Calculated properties

Compound & Symmetry & Theory & Remark & Bulk modulus B [GPa] \\
\hline
Sn$_2$Au$_9$Ca$_3$ & C2/m, monoclinic & PET-MAD-S 1.6 (machine-learned potential) & doubtful: it relaxed to a cell whose proportions differ from the given one's by over 8% & 83 \\
ZrPd6Au2 & C2/m & EAM (force field) & - & 159 \\
YRh2PdGa4 & R-3m & DFT (PBEsol) & - & 124 \\
CuKH$_2$ & I$\bar{4}$2d, tetragonal & HSE06 hybrid DFT & - & 34 \\
Ti3GaC & Cmcm & SevenNet-l3i5 (machine-learned potential) & - & 114 \\
VTaB$_3$ & Cmcm, orthorhombic & PET-MAD-S 1.6 (machine-learned potential) & - & 254 \\
Cd$_2$ZnHgS$_4$ & Amm2, orthorhombic & WC & - & 71 \\
Bi$_2$ZnO$_4$ & C2/m, monoclinic & SevenNet-l3i5 (machine-learned potential) & - & 48 \\